Compound & Symmetry & Method & Volume [Å³/atom] \\
\hline
monoclinic Ba$_{4}$AsPCl$_{2}$ & P2/m & r²SCAN+rVV10 & 35.3 \\
Fe4CoRhSi2 & P-4m2 & DFT-r2SCAN & 11.4 \\